Computed values

r2SCAN gives Ag5 Ga2 Zn5 (C2/m) a ρλ figure of merit along the worst transport axis of 14.8 ×10⁻¹⁶ Ω m².